[BEEF-vdW + harmonic transition-state theory on rescaled rev-vdW-DF2 geometries and vibrations] outward diffusion of N at the Ru(0001) surface, 1.7 N atoms/nm², from its most stable site 2.15 to 4.3 Å deep to that up to 2.15 Å deep: log₁₀ rate constant (s⁻¹) at 200 °C = -3.6, log₁₀ rate constant (s⁻¹) at 300 °C = -0.7, log₁₀ rate constant (s⁻¹) at 400 °C = 1.3
[RPBE] SiO₂ layer on Si(110), Si dangling bond (backed by three Si, a centre of the Pb family) near the interface, 0.7 Å into the Si from interface 2, total charge 0, reaction: Si• + HF → Si-F + H (remark: one path at one site in one model; the released atom ends up bonded, not free; an end point may not be fully relaxed; the path dips below its start; not checked against measurements): initial-state energy relative to the isolated neutral dangling bond and gas-phase HF = 0.88 eV
[DFT-PBEsol] ilmenite BiScO₃, fully relaxed (remark: not checked against measurements; the ilmenite-type cell's phonons weren't tested): E − E_perovskite = 327.0 meV per formula unit
[harmonic transition-state theory on RPBE//rev-vdW-DF2] reaction CH3C(CH2)CH2* → tmm* + H* on N-terminated ε-TaN(10-11), tmm: trimethylenemethane: log10 of the forward rate constant in s⁻¹ at 200 °C = 6.8, log10 of the forward rate constant in s⁻¹ at 300 °C = 7.9, log10 of the forward rate constant in s⁻¹ at 400 °C = 8.7, log10 of the site-normalized backward rate constant in s⁻¹ at unit coverages, 300 °C = 0.9
[DFT (r2SCAN)] tantalum metal (Im3̄m), pure shear stress on the (112) plane in the [111̄] direction: shear stress based on instantaneous area at a shear strain γ of 28% = 12.0 GPa, shear stress based on instantaneous area at a shear strain γ of 31.5% = 13.0 GPa, shear stress based on instantaneous area at a shear strain γ of 35% = 13.8 GPa, shear stress based on instantaneous area at a shear strain γ of 38.5% = 14.2 GPa, shear stress based on instantaneous area at a shear strain γ of 42% = 14.3 GPa, shear stress based on instantaneous area at a shear strain γ of 45.5% = 14.0 GPa
[RPBE] N at the Mo(110)/bcc Ta(110) coincidence interface, areal solute density 1/0.63 nm⁻², commensurate 9:8 surface cells, θ = 19.5°, ε(Ta) = 1.1%, 1.1% (remark: the same calculation in r2SCAN missed its lab check; an idealized interface, with no sites tried inside the Ta; an atom of the conductor has entered the other material): change in Griffith work of interfacial separation per solute atom (Rice-Wang, negative if embrittling), solute on the molybdenum fracture surface = -0.53 eV
[RPBE] Al2Lu (Fd-3m), Lu vacancy (remark: the same calculation in r2SCAN missed its lab check on diffusion in compounds): migration energy barrier = 0.78 eV, activation energy for diffusion (formation + migration), stoichiometric crystal at 300 °C = 2.49 eV
[B2GP-PLYP-D3(BJ)//ωB97X-D3(BJ)] gas-phase dissociation MeSO3H → CH3SO3 + H, parent molecule: methanesulfonic acid (remark: not checked against measurements): 0 K bond dissociation energy = 4.54 eV
[harmonic transition-state theory on r2SCAN+rVV10//rev-vdW-DF2] the reaction Ni(CH2CHCH2)2* + H* → Ni(CH2CHCH2)* + CH3CHCH2* on Al/Ni-terminated NiAl(110) (remark: the same calculation in rev-vdW-DF2 missed its lab check on barriers): 200 °C forward rate constant per site at unit coverages, log10(k/s⁻¹) = 5.8, 300 °C forward rate constant per site at unit coverages, log10(k/s⁻¹) = 7.3, 400 °C forward rate constant per site at unit coverages, log10(k/s⁻¹) = 8.4, log10 of the site-normalized backward rate constant in s⁻¹ at unit coverages, 300 °C = 2.1
[r2SCAN+rVV10] the 180° domain wall on (11-20) in wurtzite GaN, the armchair inversion boundary, at -1% biaxial strain across the polar axis (remark: this method missed its lab check): lattice expansion perpendicular to the wall plane = 5 pm
[transition-state theory on r2SCAN+rVV10] hydroxylated rutile SnO2(110), with 4.7 terminal OH and 4.7 bridging OH per nm², reaction O-H* + SiMe3(NMe2) → O-SiMe3* + HNMe2 (SiMe3(NMe2) = (dimethylamino)trimethylsilane), 1.29 nm² surface unit cell, gas-phase pressure of 10 Pa (remark: this method missed its lab check on sticking probabilities; a lower path may exist; a lower, reacted state exists; sensitive to the slab's thickness): Arrhenius activation energy for reaction from the adsorbed state (250 °C) = 0.80 eV, log₁₀ of the Arrhenius prefactor for the surface reaction starting from the adsorbed state, in s⁻¹, at 250 °C = 11.3, log10 of the first-order rate constant for reaction of the adsorbed species, in s⁻¹, at 250 °C = 3.6, log10 of the reverse rate constant in s⁻¹ at 250 °C = 3.0, log10 γ (γ = reaction probability per collision) at 250 °C = -7.5
[optB88-vdW//r2SCAN+rVV10] hydroxylated m-ZrO₂(1̄11) slab carrying 4.5 bridging OH per nm², reaction O-H* + MoCl5 → O-MoCl4* + HCl, in-plane cell area 1.33 nm² (remark: not checked against measurements): ΔEr for forming the adsorbed products from the non-interacting reactants = -3.06 eV, net reaction energy with reactants and products at infinite separation = -2.45 eV, desorption energy of the gaseous by-product = 0.61 eV
[r2SCAN+rVV10] Sn(tBu)(NMe2)3 adsorbed on hydroxylated α-Al2O3(0001), with 15.3 bridging OH per nm², coverage 0.73 per nm², intact: adsorbate net charge from Bader analysis = 0.05 e, VL shift upon adsorption = -0.27 eV
[binary-encounter-Bethe (BEB) theory on Hartree-Fock orbitals with an ωB97M-V threshold] gaseous Cu(OtBu), name: (tert-butoxo)copper (remark: not checked against measurements; Hartree-Fock's electronic state may differ from DFT's): total electron impact ionisation cross-section at 10 eV = 0.418 Å², total electron impact ionisation cross-section at 12 eV = 0.885 Å², total electron impact ionisation cross-section at 15 eV = 2.12 Å², total electron impact ionisation cross-section at 20 eV = 5.03 Å², total electron impact ionisation cross-section at 30 eV = 9.49 Å², total electron impact ionisation cross-section at 50 eV = 13.8 Å²
[DFT (r2SCAN)] boron carbide (Cm), Cr at an interstitial site (Crᵢ) (remark: this charge state isn't settled): minimum Cr–B interatomic distance in charge state +1 = 1.86 Å, minimum Cr–B interatomic distance in charge state -1 = 1.91 Å
[PBE0-D3(BJ)/SMD//B3LYP-D4] the aqueous cleavage of the Si-C bond of Si(OH)3-CH=CH2 (a cluster model of a low-k film, as made or after a plasma) by HF2⁻, 3 further explicit waters, etchant at 1 mol/L, associative path (remark: this method missed its lab check): G_rel of the reactant complex (RC) at 25 °C, with the infinitely separated reactants set to zero = 6.7 kJ/mol, relative Gibbs energy of TS1 (Si-F formation, 25 °C, separated reactants taken as zero) = 60.5 kJ/mol, ΔG(INT) vs. separated reactants (adduct, 25 °C) = 37.3 kJ/mol, Gibbs free energy of TS2 (Si–C bond cleavage with H transfer) relative to the separated reactants at 25 °C = 119.7 kJ/mol, ΔG of the product complex vs. separated reactants (25 °C) = -88.7 kJ/mol